First-principles data

gas-phase reaction GeMeCl3 → GeMeCl2 + Cl by a collision-limit estimate on ωB97M(2)//PBE0-D3(BJ) (remark: not checked against measurements) => upper limit of log10 k∞ (k∞ in s⁻¹) at 200 °C -26.2, upper limit of log10 k∞ (k∞ in s⁻¹) at 300 °C -18.5, upper limit of log10 k∞ (k∞ in s⁻¹) at 400 °C -13.2
gas-phase reaction Ti(tBu)4 → Ti(tBu)3 + tBu by a collision-limit estimate on ωB97M(2)//PBE0-D3(BJ) (remark: not checked against measurements) => upper limit of log10 k∞ (k∞ in s⁻¹) at 200 °C -1.1, upper limit of log10 k∞ (k∞ in s⁻¹) at 300 °C 2.8, upper limit of log10 k∞ (k∞ in s⁻¹) at 400 °C 5.5
gas-phase reaction SnBr3 → SnBr2 + Br by a collision-limit estimate on ωB97M-V//PBE0-D3(BJ) (remark: not checked against measurements) => upper limit of log10 k∞ (k∞ in s⁻¹) at 200 °C 1.5, upper limit of log10 k∞ (k∞ in s⁻¹) at 300 °C 4.1, upper limit of log10 k∞ (k∞ in s⁻¹) at 400 °C 6.0
gas-phase reaction ZrCl3(NMe2) → ZrCl3 + NMe2 by a collision-limit estimate on PBE0-D3(BJ) (remark: not checked against measurements) => upper limit of log10 k∞ (k∞ in s⁻¹) at 200 °C -21.3, upper limit of log10 k∞ (k∞ in s⁻¹) at 300 °C -14.3, upper limit of log10 k∞ (k∞ in s⁻¹) at 400 °C -9.4
gas-phase reaction Zr(nPr)(NMe2)3 → Zr(NMe2)3 + nPr by a collision-limit estimate on CCSD(T)//PBE0-D3(BJ) (remark: not checked against measurements) => upper limit of log10 k∞ (k∞ in s⁻¹) at 200 °C -12.2, upper limit of log10 k∞ (k∞ in s⁻¹) at 300 °C -6.6, upper limit of log10 k∞ (k∞ in s⁻¹) at 400 °C -2.7
gas-phase reaction Y(tBu)Cl2 → YCl2 + tBu by a collision-limit estimate on ωB97M-V//PBE0-D3(BJ) (remark: not checked against measurements) => upper limit of log10 k∞ (k∞ in s⁻¹) at 200 °C -8.2, upper limit of log10 k∞ (k∞ in s⁻¹) at 300 °C -3.4, upper limit of log10 k∞ (k∞ in s⁻¹) at 400 °C 0.0
gas-phase reaction [Cu(NEtMe)]2 → 2 Cu(NEtMe) by a collision-limit estimate on CCSD(T)//PBE0-D3(BJ) (remark: not checked against measurements) => upper limit of log10 k∞ (k∞ in s⁻¹) at 200 °C -9.9, upper limit of log10 k∞ (k∞ in s⁻¹) at 300 °C -4.6, upper limit of log10 k∞ (k∞ in s⁻¹) at 400 °C -0.9
gas-phase reaction WO2F2 → WO2F + F by a collision-limit estimate on PBE0-D3(BJ) (remark: not checked against measurements) => upper limit of log10 k∞ (k∞ in s⁻¹) at 200 °C -45.3, upper limit of log10 k∞ (k∞ in s⁻¹) at 300 °C -34.3, upper limit of log10 k∞ (k∞ in s⁻¹) at 400 °C -26.5
the gas-phase reaction SiI(NMe2)3 → SiI(NMe2)2 + NMe2 by a collision-limit estimate on ωB97M(2)//PBE0-D3(BJ) (remark: not checked against measurements) => upper limit of log10 k∞ (k∞ in s⁻¹) at 200 °C -24.2, upper limit of log10 k∞ (k∞ in s⁻¹) at 300 °C -16.4, upper limit of log10 k∞ (k∞ in s⁻¹) at 400 °C -10.9
gas-phase reaction CaEt2 → CaEt + Et by a collision-limit estimate on PBE0-D3(BJ) (remark: not checked against measurements) => upper limit of log10 k∞ (k∞ in s⁻¹) at 200 °C 0.0, upper limit of log10 k∞ (k∞ in s⁻¹) at 300 °C 3.3, upper limit of log10 k∞ (k∞ in s⁻¹) at 400 °C 5.6
gas-phase reaction AlF3(SMe2) → AlF3 + Me2S by a collision-limit estimate on ωB97M-V//PBE0-D3(BJ) (remark: not checked against measurements) => upper limit of log10 k∞ (k∞ in s⁻¹) at 200 °C 3.9, upper limit of log10 k∞ (k∞ in s⁻¹) at 300 °C 6.3, upper limit of log10 k∞ (k∞ in s⁻¹) at 400 °C 7.9
gas-phase reaction BiPhCl2 → BiCl2 + Ph by a collision-limit estimate on PBE0-D3(BJ) (remark: not checked against measurements) => upper limit of log10 k∞ (k∞ in s⁻¹) at 200 °C -7.4, upper limit of log10 k∞ (k∞ in s⁻¹) at 300 °C -2.8, upper limit of log10 k∞ (k∞ in s⁻¹) at 400 °C 0.5
gas-phase reaction ZrCp2Et2 → ZrCp2Et + Et by a collision-limit estimate on CCSD(T)//PBE0-D3(BJ) (remark: not checked against measurements) => upper limit of log10 k∞ (k∞ in s⁻¹) at 200 °C -4.7, upper limit of log10 k∞ (k∞ in s⁻¹) at 300 °C -0.3, upper limit of log10 k∞ (k∞ in s⁻¹) at 400 °C 2.7
gas-phase reaction FeCpH(CO)2 → FeH(CO)2 + Cp by a collision-limit estimate on ωB97M(2)//PBE0-D3(BJ) (remark: not checked against measurements; far from the other functionals; a ground state's spin is unsure) => upper limit of log10 k∞ (k∞ in s⁻¹) at 200 °C -47.5, upper limit of log10 k∞ (k∞ in s⁻¹) at 300 °C -35.2, upper limit of log10 k∞ (k∞ in s⁻¹) at 400 °C -26.5
gas-phase reaction BMe3(NH3) → BMe3 + NH3 by a collision-limit estimate on ωB97M-V//PBE0-D3(BJ) (remark: not checked against measurements) => upper limit of log10 k∞ (k∞ in s⁻¹) at 200 °C 12.8
gas-phase reaction Fe(CO)4(thf) → Fe(CO)4 + THF, thf: tetrahydrofuran by a collision-limit estimate on ωB97M-V//PBE0-D3(BJ) (remark: not checked against measurements; unsure, as CCSD(T) disagrees; a ground state's spin is unsure) => upper limit of log10 k∞ (k∞ in s⁻¹) at 200 °C 12.5
gas-phase reaction GeCl3(NEtMe) → GeCl2(NEtMe) + Cl by a collision-limit estimate on ωB97M-V//PBE0-D3(BJ) (remark: not checked against measurements) => upper limit of log10 k∞ (k∞ in s⁻¹) at 200 °C -23.4, upper limit of log10 k∞ (k∞ in s⁻¹) at 300 °C -16.3, upper limit of log10 k∞ (k∞ in s⁻¹) at 400 °C -11.3
gas-phase reaction Rh(C5Me5)(chd) → Rh(chd) + C5Me5, chd: 1,3-cyclohexadiene by a collision-limit estimate on PBE0-D3(BJ) (remark: not checked against measurements; a structure keeps a stray imaginary mode) => upper limit of log10 k∞ (k∞ in s⁻¹) at 200 °C -25.2, upper limit of log10 k∞ (k∞ in s⁻¹) at 300 °C -17.1, upper limit of log10 k∞ (k∞ in s⁻¹) at 400 °C -11.3
gas-phase reaction Si(NMe2)3(iPr-amd) → Si(NMe2)3 + iPr-amd, iPr-amd: N,N'-diisopropylacetamidinato by a collision-limit estimate on ωB97M-V//PBE0-D3(BJ) (remark: not checked against measurements) => upper limit of log10 k∞ (k∞ in s⁻¹) at 200 °C -23.3, upper limit of log10 k∞ (k∞ in s⁻¹) at 300 °C -15.3, upper limit of log10 k∞ (k∞ in s⁻¹) at 400 °C -9.7
gas-phase reaction [GaH2(OtBu)]2 → 2 GaH2(OtBu) by a collision-limit estimate on r2SCAN-D4//PBE0-D3(BJ) (remark: not checked against measurements) => upper limit of log10 k∞ (k∞ in s⁻¹) at 200 °C -1.4, upper limit of log10 k∞ (k∞ in s⁻¹) at 300 °C 2.4, upper limit of log10 k∞ (k∞ in s⁻¹) at 400 °C 5.1
gas-phase reaction PMe2(NEtMe) → PMe2 + NEtMe by a collision-limit estimate on ωB97M-V//PBE0-D3(BJ) (remark: not checked against measurements) => upper limit of log10 k∞ (k∞ in s⁻¹) at 200 °C -12.3, upper limit of log10 k∞ (k∞ in s⁻¹) at 300 °C -6.7, upper limit of log10 k∞ (k∞ in s⁻¹) at 400 °C -2.8
gas-phase reaction InBr3(NH2Me) → InBr3 + MeNH2 by a collision-limit estimate on ωB97M-V//PBE0-D3(BJ) (remark: not checked against measurements) => upper limit of log10 k∞ (k∞ in s⁻¹) at 200 °C 3.8, upper limit of log10 k∞ (k∞ in s⁻¹) at 300 °C 6.3, upper limit of log10 k∞ (k∞ in s⁻¹) at 400 °C 8.0
gas-phase reaction W(CO)5(SMe2) → W(CO)4(SMe2) + CO by a collision-limit estimate on ωB97M(2)//PBE0-D3(BJ) (remark: not checked against measurements) => upper limit of log10 k∞ (k∞ in s⁻¹) at 200 °C -1.7, upper limit of log10 k∞ (k∞ in s⁻¹) at 300 °C 1.8, upper limit of log10 k∞ (k∞ in s⁻¹) at 400 °C 4.2
gas-phase reaction Mg(guan)2 → Mg(guan) + guan, guan: N,N'-diisopropyl-2-dimethylamidoguanidinato by a collision-limit estimate on ωB97M-V//PBE0-D3(BJ) (remark: not checked against measurements) => upper limit of log10 k∞ (k∞ in s⁻¹) at 200 °C -28.4, upper limit of log10 k∞ (k∞ in s⁻¹) at 300 °C -19.7, upper limit of log10 k∞ (k∞ in s⁻¹) at 400 °C -13.5